HfTi3C4 (Pmmm)
functional: PET-MAD-S 1.6 (machine-learned potential)
lowest zone-center optical phonon frequency (negative if imaginary): -306.4 cm⁻¹

Mo3ReS6Te2 (Imm2, orthorhombic), (010) in-plane biaxial strain of +1.5%
functional: r2SCAN+D3(BJ)
lattice constant a: 3.276 angstrom
b: 25.66 angstrom
unit cell dimension c: 5.703 angstrom
D_calc: 6.383 g/cm^3
⟨dNN⟩: 2.461 angstrom
minimum first-shell distance around Re: 2.409 angstrom